Q: What does ωB97M-V/SMD//B3LYP-D4 give for breaking of the Mo–O bond in the MoO3 model compound MoO2(OH)-OMoO2OH by ethanoic acid under aqueous conditions (3 extra explicit H2O, [etchant] = 1 M, incoming ligand coordinates to the metal first) (remark: this method missed its lab check; includes the metal's uptake of water; the metal may hold too few waters; forms with a further bridge, which can be much lower, were left out)?
A: The ΔE(INT3) from separated reactants, intact bond and new non-H2O group on the metal is -66.9 kJ/mol and the ΔE_elec of the product complex vs. separated reactants is -60.9 kJ/mol.

Q: What does ωB97M-V/SMD//B3LYP-D4 give for the aqueous cleavage of the Si-N bond of Si(NHSiH3)2(NH2)-NHSiH3 (a cluster model of silicon nitride) by HF (3 further explicit waters, etchant at 1 mol/L, associative path) (remark: this method missed its lab check)?
A: The ΔE(IM3, adduct) relative to separated reactants is -77.7 kJ/mol, the E(adduct INT4) − E(separated reactants) is -80.2 kJ/mol and the relative electronic energy of TS4 (Si–N bond breaking, separated reactants set to zero) is -67.1 kJ/mol.

Q: What does ωB97M-V/SMD//B3LYP-D4 give for aqueous H3PO4 cleavage of the B-N bond of the B(NH2)2-NHB(NH2)2 cluster, a model of boron nitride (with 3 extra explicit water molecules and 1 M etchant, via an associative route) (remark: this method missed its lab check)?
A: The ΔE(IM3, adduct) relative to separated reactants is -119.7 kJ/mol, the relative electronic energy of TS4 (B–N bond breaking, separated reactants set to zero) is -84.4 kJ/mol and the ΔE_elec of the product complex vs. separated reactants is -183.3 kJ/mol.